Simulation summary

Formula; Symmetry; Case; Theory; Hole effective mass (harmonic mean over directions) [mₑ]
Mg₂Cu₄SiGeS₆Se₂; No. 8; at 15 GPa; DFT-r2SCAN; 0.591